Calculated properties

MACE-MPA-0 (machine-learned potential) gives Ga3LuO6 (R3, rhombohedral) a C44 of 64.76 GPa, a Poisson's ratio (Hill) of 0.326, a longitudinal wave velocity of the polycrystalline aggregate of 6.021 km s⁻¹, a transverse sound velocity vt of the polycrystalline aggregate of 3.057 km s⁻¹ and a ΘD (elastic) of 461.0 K. PET-MAD-S 1.6 (machine-learned potential) gives Sc5N4P (I4/m, tetragonal) a C44 of 127.2 GPa.